Computed values

Formula & Space group & Method & Result & observed \\
\hline
MgIr$_{8}$ & I4/mmm & DFT-PBEsol & density 20.28 g cm⁻³; DOS at E$_{F}$ 0.83 per eV per atom & - \\
Na2ZnGeS4 & C2/c & a symmetry test for piezoelectricity & magnitude of the longitudinal piezoelectric coefficient d$_{33}$ along c 0.0 pC/N; highest piezoelectric coupling k² for thickness-longitudinal vibration 0.0 %; largest d$_{33}$ over all crystal orientations 0.0 pC/N; highest longitudinal piezoelectric stress constant 0.00 C m⁻²; maximum effective transverse piezoelectric coefficient e$_{31}$,f 0.00 C m⁻²; maximum piezoelectric voltage constant g$_{33}$ 0 mV m/N & - \\
BaAg$_{2}$O$_{2}$ & P$\bar{3}$m1 & r2SCAN+rVV10 & atomic volume 16.9 Å³ per atom & - \\
PtPo & P63/mmc & r2SCAN+rVV10 & formation energy -0.13 eV atom⁻¹ & - \\
Y3Zr2In3 & P63/mcm & DFT-r2SCAN & formation energy -0.45 eV atom⁻¹ & - \\
Sr2InI4Br & I4/mcm & r2SCAN+rVV10 & atomic volume 36.7 Å³ per atom & - \\
NiGaGe & F-43m & DFT-PBEsol & atomic volume 14.8 Å³ per atom & - \\
Cs2Ag3Br7 & Pm & DFT-HSE06 & calculated bandgap energy 1.89 eV & - \\
Na4AlGe & P-3m1 & DFT-r2SCAN & magnetic moment per atom 0.00 Bohr magnetons per atom & - \\
Ga$_{2}$OSe$_{2}$ & P$\bar{3}$m1 & r2SCAN+rVV10 & density 4.68 g cm⁻³; energy relative to competing phases 125 meV per atom; energy of cohesion 3.89 eV atom⁻¹ & - \\
Nb$_{4}$C$_{3}$S & R$\bar{3}$m & DFT-r2SCAN & formation energy -0.75 eV atom⁻¹ & - \\
CsCaICl$_{2}$ & I4/mcm & at 0 K, the Pockels tensor & maximum clamped Pockels coefficient r^S 0.00 pm/V; maximum clamped n³r/ε (ε along the applied field) 0.00 pm/V; n³r^S in the optimum orientation 0.0 pm/V & - \\
Tl$_{2}$GeI$_{4}$ & P2$_{1}$2$_{1}$2 & r2SCAN+rVV10 & density 5.96 g cm⁻³; energy of cohesion 2.60 eV atom⁻¹ & - \\
delafossite LaCuO$_{2}$ & R$\bar{3}$m & r2SCAN, Reuss's bound at 300 K & r2SCAN Reuss-averaged bulk modulus at 300 K 105 GPa & bulk modulus 154 GPa (delafossite, rhombohedral, powder, high-pressure XRD) \\
Sc$_{2}$TcCu & P4/mmm & DFT-r2SCAN & r2SCAN plasma frequency 4.78 eV; line resistivity at 8 nm linewidth and 300 K (square cross-section, r2SCAN) 16.7 micro-ohm cm; phonon contribution to the resistivity at 77 K (Ziman formula, r2SCAN meta-GGA) 2.83 micro-ohm cm; phonon-limited temperature coefficient of resistivity α (r2SCAN, 300 K) 0.362 % per K; Drude relaxation time at 300 K (r2SCAN) 11.9 fs; r2SCAN electrical resistivity anisotropy ratio (max/min) 2.45 & - \\
BaMgBi$_{2}$ & P2$_{1}$/m & r2SCAN+rVV10 & density 7.03 g cm⁻³; energy relative to competing phases -14 meV per atom; energy of cohesion 3.10 eV atom⁻¹; DOS at E$_{F}$ 0.08 per eV per atom & - \\